Simulation summary

| Compound | Symmetry | Case | Method | Remark | Result |
|---|---|---|---|---|---|
| the gas-phase reaction Ti(N(CH3)2)3Cp → Ti(CH3NCH2)(N(CH3)2)Cp + HN(CH3)2 | - | - | r²SCAN-D4//PBE0-D3(BJ) | not checked against measurements | ΔH_rxn at 298 K 162.7 kJ/mol |
| 4H-silicon carbide | P6_3mc | Ni_{Si}, 4H phase, 1×10²⁰ defects/cm³ on Si h sites, -1 charge state, spin moment 3 μ_B each, excluding scattering by free carriers | PBEsol (partly with r²SCAN force constants) + T-matrix and Boltzmann transport | the same calculation in r2SCAN missed its lab check on dopants that give free carriers; the defect's scattering is probably a little low; leaves out scattering by the defect's spin or reorientation; from a small supercell, whose images affect the defect strongly | lattice thermal conductivity perpendicular to the c axis at 300 K 213 W/(m·K); phonon thermal conductivity parallel to the c-axis at T = 300 K 191 W/(m·K) |
| amorphous oxide of In and Ga in the atomic ratio 1:5 | - | O atom (bonded to 3 Ga; 3.36 Å from the defect) at an O vacancy (charge 0; the missing O was bonded to 3 Ga; nearest metals Ga at 1.4 Å, Ga at 1.5 Å, Ga at 2.3 Å, Ga at 2.7 Å and Ga at 3.4 Å) | LAK on r²SCAN geometries | such values missed their lab check; a learned potential made the glass; includes a lasting rearrangement of the glass; the sign means little, as η is near 1 | C_Q (e²qQ/h) of ¹⁷O 4.99 MHz |
| the gas-phase dissociation CH2NH2 → NH2CH + H | - | parent molecule: aminomethyl radical | r²SCAN-D4//ωB97X-D3(BJ) | not checked against measurements | dissociation energy at 0 K 3.34 eV |